Calculated properties

formula	case	method	remark	result
amorphous In-Ga-Zn oxide (In:Ga:Zn = 3:1:1)	O atom (bonded to 2 In, 1 Ga and 1 Zn; 3.42 Å from the defect) at an O vacancy holding one H (charge +1; as H on metal; the missing O was bonded to 1 In and 3 Zn; nearest metals In at 2.0 Å, Zn at 2.1 Å, Zn at 2.2 Å, Zn at 2.7 Å and Zn at 3.2 Å)	r2SCAN meta-GGA	such values missed their lab check; a learned potential made the glass	quadrupole coupling C_Q of ¹⁷O 2.68 MHz; field-gradient asymmetry η 0.44
amorphous-phase InGaZnO4	O atom (bonded to 1 In and 2 Ga; 3.51 Å from the defect) at interstitial H (charge -1; as a hydroxyl; nearest metals Ga at 2.6 Å, Zn at 2.6 Å, Zn at 2.8 Å, In at 2.9 Å and In at 3.1 Å)	HSE06 on r2SCAN geometries	such values missed their lab check; a learned potential made the glass; metals trap two of the electrons, and in HSE06 such forms are almost never as stable as charge +1	quadrupole coupling C_Q of ¹⁷O 4.76 MHz
amorphous In-Ga-Zn oxide (In:Ga:Zn = 2:1:1)	O atom (bonded to 2 In, 1 Ga and 1 Zn; to 1 In, 1 Ga and 1 Zn without the defect; 2.54 Å from the defect) at an O vacancy holding one H (charge -1; as H on metal; the missing O was bonded to 1 In, 1 Ga and 1 Zn; nearest metals In at 2.2 Å, In at 2.6 Å, Ga at 3.3 Å, Zn at 3.6 Å and Ga at 3.8 Å)	HSE06 on r2SCAN geometries	such values missed their lab check; a learned potential made the glass; it may ionize in a larger cell; metals trap two of the electrons, and in HSE06 such forms are almost never as stable as charge +1; includes a lasting rearrangement of the glass	quadrupole coupling C_Q of ¹⁷O -3.52 MHz
amorphous 3:1:2 indium-gallium-zinc oxide	O atom (bonded to 2 In and 1 Ga; 2.92 Å from the defect) at an O vacancy holding one H (charge +1; as H on metal; the missing O was bonded to 2 In, 1 Ga and 1 Zn; nearest metals Zn at 1.8 Å, In at 2.0 Å, In at 2.1 Å, Ga at 2.8 Å and Ga at 3.5 Å)	r2SCAN meta-GGA	such values missed their lab check; a learned potential made the glass	quadrupole coupling C_Q of ¹⁷O 4.61 MHz; field-gradient asymmetry η 0.22
amorphous 1:2:1 indium-gallium-zinc oxide	O atom (bonded to 1 In and 2 Ga; 3.06 Å from the defect) at an O vacancy (charge 0; the missing O was bonded to 1 In and 2 Ga; nearest metals In at 1.6 Å, Ga at 1.7 Å, Ga at 2.9 Å, In at 3.1 Å and Zn at 3.4 Å)	LAK on r2SCAN geometries	such values missed their lab check; a learned potential made the glass; includes a lasting rearrangement of the glass	quadrupole coupling C_Q of ¹⁷O 4.41 MHz
amorphous 1:1:2 indium-gallium-zinc oxide	O atom (bonded to 2 Ga and 1 Zn; 3.22 Å from the defect) at interstitial H (charge +1; as a hydroxyl; nearest metals Zn at 2.5 Å, Zn at 2.6 Å, Zn at 2.6 Å, Zn at 2.9 Å and Zn at 3.0 Å)	r2SCAN meta-GGA	such values missed their lab check; a learned potential made the glass; includes a lasting rearrangement of the glass	quadrupole coupling C_Q of ¹⁷O 6.21 MHz; field-gradient asymmetry η 0.20